DFT results

Within r2SCAN+rVV10, monoclinic S3 Zr1 (No. 11) is found to have a calculated density of 3.72 g/cm³, an energy above the convex hull of competing phases of -92 meV per atom and an atomization energy per atom of 5.24 eV atom⁻¹. Experiment gives S3 Zr1 (P21/m) a density of 3.66 g/cm³ (monoclinic, 298 K).
Within r²SCAN, cubic SrTiO3 (Pm-3m) is found to have a calculated density of 5.11 g/cm³, an energy above the convex hull of competing phases of -46 meV per atom and an atomization energy per atom of 6.45 eV atom⁻¹. In the lab, it shows a density of 5.13 g/cm³ (synthetic).
rocksaline MgMoN2 was studied in r2SCAN+rVV10, where its calculated density equals 6.42 g/cm³, its energy above the convex hull of competing phases equals -239 meV per atom and its atomization energy per atom equals 5.48 eV atom⁻¹.
Within r2SCAN+rVV10, rhombohedral Bi6 O12 Te1 (No. 148) is found to have a calculated density of 8.97 g/cm³, an energy above the convex hull of competing phases of 17 meV per atom and an atomization energy per atom of 4.05 eV atom⁻¹.
Within r²SCAN, hexagonal C2 Ga1 Ta3 (No. 194) is found to have a calculated density of 13.45 g/cm³, an energy above the convex hull of competing phases of -7 meV per atom, an atomization energy per atom of 7.59 eV atom⁻¹ and an electronic DOS g(E_F) of 0.08 per eV per atom.
trigonal Ge1 Mn2 O6 (No. 162) was studied in r²SCAN, where its calculated density equals 5.71 g/cm³, its energy above the convex hull of competing phases equals 75 meV per atom and its atomization energy per atom equals 4.91 eV atom⁻¹.
Within r²SCAN, monoclinic Mg2 Ru1 Si2 (No. 12) is found to have a calculated density of 4.17 g/cm³, an atomization energy per atom of 4.13 eV atom⁻¹ and an electronic DOS g(E_F) of 0.333 per eV per atom.
Within r²SCAN, chalcopyrite MgGeP2 is found to have a calculated density of 2.99 g/cm³, an energy above the convex hull of competing phases of 4 meV per atom and an atomization energy per atom of 3.49 eV atom⁻¹. Experiment gives MgGeP2 (sphalerite, F-43m) a density of 2.92 g/cm³ (298 K, X-ray).
tetragonal N5 Sc4 Zr1 (No. 87) was studied in r²SCAN, where its calculated density equals 4.93 g/cm³, its energy above the convex hull of competing phases equals -1 meV per atom, its atomization energy per atom equals 6.74 eV atom⁻¹ and its electronic DOS g(E_F) equals 0.15 per eV per atom.
tetragonal As2 In1 Te1 (No. 123) was studied in r2SCAN+rVV10, where its calculated density equals 6.66 g/cm³, its energy above the convex hull of competing phases equals 238 meV per atom, its atomization energy per atom equals 2.81 eV atom⁻¹ and its electronic DOS g(E_F) equals 0.40 per eV per atom.
Na3Cu2FeO6 (C2/m) was studied in r2SCAN+U, where its calculated density equals 4.46 g/cm³ and its energy above the convex hull of competing phases equals 55 meV per atom.
Within r²SCAN, orthorhombic Fe2 Ge3 Mn1 (No. 65) is found to have a calculated density of 7.24 g/cm³, an energy above the convex hull of competing phases of 52 meV per atom, an atomization energy per atom of 4.07 eV atom⁻¹ and an electronic DOS g(E_F) of 0.43 per eV per atom.